{"formula": "Cd12Hg5GeSe6S12", "sg": "Cm, No. 8", "xc": "r2SCAN+rVV10", "rigidity modulus [GPa]": 11, "Young's modulus E [GPa]": 30}
{"formula": "MgGeB2O6", "sg": "R-3, No. 148", "xc": "DFT (r2SCAN)", "rigidity modulus [GPa]": 107, "Young's modulus E [GPa]": 265}
{"formula": "Na2O (sodium oxide)", "sg": "Fm-3m, No. 225", "xc": "DFT (r2SCAN)", "rigidity modulus [GPa]": 35, "Young's modulus E [GPa]": 85}
{"formula": "Bi7K3O9Se3", "sg": "P63, No. 173", "xc": "DFT (r2SCAN)", "rigidity modulus [GPa]": 9, "Young's modulus E [GPa]": 25}
{"formula": "AlAg2Zr3", "sg": "P4/mmm, No. 123", "xc": "DFT (r2SCAN)", "rigidity modulus [GPa]": 39, "Young's modulus E [GPa]": 104}
{"formula": "SnSc2Te", "sg": "P4/nmm, No. 129", "xc": "DFT (r2SCAN)", "rigidity modulus [GPa]": 25, "Young's modulus E [GPa]": 66}
{"formula": "RuCu2Al2", "sg": "I4/mmm", "xc": "DFT (r2SCAN)", "rigidity modulus [GPa]": 95, "Young's modulus E [GPa]": 242}
{"formula": "Sr3AlB3O9", "sg": "R-3, No. 148", "xc": "DFT (r2SCAN)", "rigidity modulus [GPa]": 59, "Young's modulus E [GPa]": 149}